Calculated properties

* Ca2PtPd intermetallic (Fm-3m, cubic), nickel replacing palladium, substituted fraction x = 1/8: r2SCAN+SOC D(E) averaged from about 0.4 eV below to about 0.4 eV above E_F 0.299 states/eV per atom
* Ag3Al intermetallic (C2/m, monoclinic), cadmium replacing aluminum, substituted fraction x = 1/8: HSEsol D(E) averaged from about 0.4 eV below to about 0.4 eV above E_F 0.242 states/eV per atom
* SrPtGa6 intermetallic (P4/mmm, tetragonal), neutral interstitial hydrogen atom, 32-atom supercell: r²SCAN D(E) averaged from about 0.4 eV below to about 0.4 eV above E_F 0.264 states/eV per atom
* BaNi4Au8 intermetallic (I4/mmm, tetragonal), neutral antisite nickel on the gold sublattice (14-fold site), 26-atom supercell: HSE06 D(E) averaged from about 0.4 eV below to about 0.4 eV above E_F 0.456 states/eV per atom